At the harmonic transition-state theory on r2SCAN+rVV10//rev-vdW-DF2 level, the surface reaction AlH3F_ads → AlH3_ads + F_ads on single-crystal Ru(0001) (remark: the same calculation in rev-vdW-DF2 missed its lab check on barriers) shows a 200 °C forward rate constant, log10(k/s⁻¹) of -9.4, a 300 °C forward rate constant, log10(k/s⁻¹) of -5.5, a 400 °C forward rate constant, log10(k/s⁻¹) of -2.7 and a log10 kb (s⁻¹ per site, unit coverages) at 300 °C of 11.3.
According to harmonic transition-state theory on rev-vdW-DF2, the surface reaction CH3NCH2_ads → CH3NCH_ads + H_ads on single-crystal Mo(321) (remark: this method missed its lab check on barriers) has a 200 °C forward rate constant, log10(k/s⁻¹) of 9.3, a 300 °C forward rate constant, log10(k/s⁻¹) of 10.0, a 400 °C forward rate constant, log10(k/s⁻¹) of 10.5, a log10 kb (s⁻¹ per site, unit coverages) at 300 °C of 4.7 and a common logarithm of the reaction probability per molecule striking the surface from the gas at 300 °C of 0.0.
At the harmonic transition-state theory on r2SCAN+rVV10//rev-vdW-DF2 level, BOC(CH3)(CHC(CH3)(O))(a) fragmentation to acac(a) + B(a) on (211)-oriented rhodium (acac: acetylacetonate) (remark: the same calculation in rev-vdW-DF2 missed its lab check on barriers; the slab's lower magnetic state isn't used) shows a 200 °C forward rate constant, log10(k/s⁻¹) of -0.4, a 300 °C forward rate constant, log10(k/s⁻¹) of 2.0, a 400 °C forward rate constant, log10(k/s⁻¹) of 3.7 and a log10 kb (s⁻¹ per site, unit coverages) at 300 °C of 4.0.